Simulation summary

Formula & System & Functional & Remark & Result \\
\hline
amorphous form of InGaZnO₄ & Ga atom (bonded to 4 O at 1.83 to 1.86 Å) (the higher in coupling of 2 such), defect-free, melt-quenched sample 8 & LAK on r2SCAN geometries & such values missed their lab check; a learned potential made the glass & ⁷¹Ga quadrupole coupling C_Q (eQV_zz/h) 14.7 MHz \\
amorphous form of Ga₂O₃ & Ga atom (bonded to 5 O; 2.92 Å from the defect) at interstitial H (charge +1; as a hydroxyl; nearest metals Ga at 2.3 Å, Ga at 2.6 Å, Ga at 2.7 Å, Ga at 2.8 Å and Ga at 2.9 Å) & LAK on r2SCAN geometries & such values missed their lab check; a learned potential made the glass; includes a lasting rearrangement of the glass & ⁷¹Ga quadrupole coupling C_Q (eQV_zz/h) 19.5 MHz \\
amorphous In-Ga-Zn oxide (In:Ga:Zn = 1:3:6) & Ga atom (bonded to 4 O; 3.65 Å from the defect) at an O vacancy (charge +2; the missing O was bonded to 1 Ga and 3 Zn; nearest metals Zn at 2.2 Å, Ga at 2.5 Å, Zn at 2.6 Å, Zn at 2.7 Å and Zn at 3.4 Å) & HSE06 on r2SCAN geometries & such values missed their lab check; a learned potential made the glass & ⁷¹Ga quadrupole coupling C_Q (eQV_zz/h) -18.4 MHz \\
amorphous In-Ga-Zn-O (In:Ga:Zn = 5:1:3) & Ga atom (bonded to 5 O; 3.51 Å from the defect) at an O vacancy holding one H (charge -1; as H on metal; the missing O was bonded to 1 Ga and 2 Zn; nearest metals In at 1.6 Å, In at 1.8 Å, Zn at 1.9 Å, Zn at 3.5 Å and In at 3.6 Å) & DFT (r2SCAN) & such values missed their lab check; a learned potential made the glass; it may ionize in a larger cell; metals trap two of the electrons, and in HSE06 such forms are almost never as stable as charge +1 & ⁷¹Ga quadrupole coupling C_Q (eQV_zz/h) -24.3 MHz; asymmetry ηQ of the quadrupole coupling tensor 0.51 \\